Calculated properties

With DFT-r2SCAN, we obtain for an O atom (bonded to 1 In and 2 Zn; 3.07 Å from the defect) at an O vacancy holding one H (charge +1; as H on metal; the missing O was bonded to 2 Ga and 1 Zn; nearest metals Ga at 1.8 Å, Zn at 2.0 Å, Ga at 2.7 Å, Zn at 3.1 Å and Zn at 3.6 Å) in reduced-density amorphous InGaZnO4 (ρ = 5.24 g cm⁻³) (remark: not checked against measurements; a learned potential made the glass; without the cell's charged background, about 0.2 eV higher per unit of positive charge; with the core hole its sign may differ) an initial-state O 1s binding-energy shift (relative to its element's mean in the defect-free film) of -0.64 eV and an initial-state O 1s binding-energy shift (relative to the same atom without the defect) of -0.04 eV.
With DFT-r2SCAN, we obtain for an O atom (bonded to 3 In and 1 Zn; 3.45 Å from the defect) at interstitial H (charge +1; as a hydroxyl; nearest metals Zn at 2.4 Å, In at 2.5 Å, Ga at 2.6 Å, Ga at 2.9 Å and In at 2.9 Å) in amorphous In-Ga-Zn oxide (In:Ga:Zn = 3:1:2) (remark: not checked against measurements; a learned potential made the glass; includes a lasting rearrangement of the glass; without the cell's charged background, about 0.2 eV higher per unit of positive charge; with the core hole its sign may differ) an initial-state O 1s binding-energy shift (relative to its element's mean in the defect-free film) of 0.31 eV and an initial-state O 1s binding-energy shift (relative to the same atom without the defect) of 0.20 eV.